Calculated properties

the aqueous conversion of [WO3(C6H5O3)(OH)]²⁻ (distorted octahedral, singlet, ligand bound by 1 carbonyl O and 1 phenolic O) to [WO2(C6H5O3)(OH)3]²⁻ (octahedral, singlet, ligand bound by 1 phenolic O) (balanced by liquid water; ligand, in any protonation state: maltolate) was studied in PBE0-D3(BJ)/SMD//B3LYP-D4 with no outer waters (remark: not checked against measurements), where its standard free energy change ΔG° at 25 °C equals 25.8 kJ mol⁻¹.
Within PBE0-D3(BJ)/SMD//B3LYP-D4 with no outer waters, the aqueous conversion of [Ru(C2H5O7P2)(OH)(H2O)2] (octahedral, triplet, ligand bound by 1 alcohol O and 2 phosphoryl O, protonated at phosphoryl O ×2) to [Ru(C2H6O7P2)(OH)2(H2O)] (trigonal bipyramidal, singlet, ligand bound by 1 alcohol O and 1 phosphoryl O, protonated at phosphoryl O ×3) (balanced by liquid water; ligand, in any protonation state: 1-hydroxyethane-1,1-diphosphonate) (remark: not checked against measurements) is found to have a standard free energy change ΔG° at 25 °C of 36.7 kJ mol⁻¹.
the aqueous conversion of [Ti(C2H3O2)(H2O)5]²⁺ (pentagonal bipyramidal, doublet, ligand bound by 2 carboxyl O) to [Ti(C2H4O2)(OH)(H2O)4]²⁺ (octahedral, doublet, ligand bound by 1 carboxyl O, protonated at carboxyl O) (balanced by liquid water; ligand, in any protonation state: acetate) was studied in r²SCAN-D4/SMD//B3LYP-D4 with no outer waters (remark: not checked against measurements), where its standard free energy change ΔG° at 25 °C equals 19.1 kJ mol⁻¹.
Within LC-ωPBE-D3(BJ)/SMD//B3LYP-D4 with no outer waters, the aqueous conversion of [Hf(HPO4)(OH)(H2O)4]⁺ (pentagonal bipyramidal, singlet, ligand bound by 2 phosphoryl O, protonated at phosphoryl O) to [Hf(HPO4)(OH)(H2O)5]⁺ (dodecahedral, singlet, ligand bound by 2 phosphoryl O, protonated at phosphoryl O) (balanced by liquid water; ligand, in any protonation state: phosphate) (remark: not checked against measurements) is found to have a standard free energy change ΔG° at 25 °C of 21.3 kJ mol⁻¹.
the aqueous conversion of [CrO2(C3H3O4)(OH)(H2O)] (trigonal bipyramidal, singlet, ligand bound by 1 carboxyl O, protonated at carboxyl O) to [CrO3(C3H4O4)] (tetrahedral, singlet, ligand bound by 1 carboxyl O, protonated at carboxyl O ×2) (balanced by liquid water; ligand, in any protonation state: malonate) was studied in ωB97M-V/SMD//B3LYP-D4 with 12 explicit outer waters and a learned potential's vibrations (remark: not checked against measurements; unsure by about 10 kJ/mol; a species may have a lower form), where its standard free energy change ΔG° at 25 °C equals 19.0 kJ mol⁻¹.
Within ωB97M-V/SMD//B3LYP-D4 with 12 explicit outer waters and a learned potential's vibrations, the aqueous conversion of [Ca(C4H5O6)(H2O)7]⁺ (square antiprismatic, singlet, ligand bound by 1 carboxyl O, protonated at alcohol O ×2 and carboxyl O) to [Ca(C4H5O6)(H2O)4]⁺ (capped trigonal prismatic, singlet, ligand bound by 1 alcohol OH and 2 carboxyl O, protonated at alcohol O, carboxyl O and coordinated alcohol O) (balanced by liquid water; ligand, in any protonation state: L-tartrate) (remark: not checked against measurements; unsure by about 10 kJ/mol) is found to have a standard free energy change ΔG° at 25 °C of 8.0 kJ mol⁻¹.
the aqueous conversion of [TiCl(OH)4(H2O)]²⁻ (octahedral, doublet) to [TiCl(OH)4]²⁻ (trigonal bipyramidal, doublet) (balanced by liquid water) was studied in ωB97M-V/SMD//B3LYP-D4 with 12 explicit outer waters and a learned potential's vibrations (remark: not checked against measurements; unsure by about 10 kJ/mol), where its standard free energy change ΔG° at 25 °C equals 12.0 kJ mol⁻¹.
Within PBE0-D3(BJ)/SMD//B3LYP-D4 with no outer waters, the aqueous conversion of [WO(C6H6O7)(OH)(H2O)] (distorted octahedral, doublet, ligand bound by 1 alcohol OH and 2 carboxyl O, protonated at carboxyl O and coordinated alcohol O) to [WO(C6H7O7)(OH)2] (octahedral, doublet, ligand bound by 1 alcohol OH and 2 carboxyl O, protonated at carboxyl O ×2 and coordinated alcohol O) (balanced by liquid water; ligand, in any protonation state: citrate) (remark: not checked against measurements) is found to have a standard free energy change ΔG° at 25 °C of 16.7 kJ mol⁻¹.
the aqueous conversion of [Cu(NH3)5(H2O)]³⁺ (octahedral, triplet) to [Cu(NH3)5(H2O)]³⁺ (octahedral, singlet) was studied in LC-ωPBE-D3(BJ)/SMD//B3LYP-D4 with no outer waters (remark: not checked against measurements), where its standard free energy change ΔG° at 25 °C equals 0.2 kJ mol⁻¹.
the aqueous conversion of [Zr(C6H5O)(OH)3(H2O)2] (distorted octahedral, singlet, ligand bound by 1 phenolic O) to [Zr(C6H5O)(OH)3(H2O)] (trigonal bipyramidal, singlet, ligand bound by 1 phenolic O) (balanced by liquid water; ligand, in any protonation state: phenolate) was studied in PBE0-D3(BJ)/SMD//B3LYP-D4 with no outer waters (remark: not checked against measurements), where its standard free energy change ΔG° at 25 °C equals 14.6 kJ mol⁻¹.
the aqueous conversion of [Zr(H3SiO4)2(OH)3(H2O)]⁻ (distorted octahedral, singlet, ligand bound by 2 O, protonated at O ×6) to [Zr(H2SiO4)(H3SiO4)(OH)2(H2O)2]⁻ (octahedral, singlet, ligand bound by 2 O, protonated at O ×5) (balanced by liquid water; ligand, in any protonation state: silicate) was studied in r²SCAN-D4/SMD//B3LYP-D4 with no outer waters (remark: not checked against measurements), where its standard free energy change ΔG° at 25 °C equals 18.7 kJ mol⁻¹.
Within ωB97M-V/SMD//B3LYP-D4 with no outer waters, the aqueous conversion of [Ti(C2H8O7P2)(OH)2(H2O)2]²⁺ (octahedral, singlet, ligand bound by 2 phosphoryl O, protonated at alcohol O and phosphoryl O ×4) to [Ti(C2H8O7P2)(OH)2(H2O)3]²⁺ (octahedral, singlet, ligand bound by 1 phosphoryl O, protonated at alcohol O and phosphoryl O ×4) (balanced by liquid water; ligand, in any protonation state: 1-hydroxyethane-1,1-diphosphonate) (remark: not checked against measurements) is found to have a standard free energy change ΔG° at 25 °C of 13.5 kJ mol⁻¹.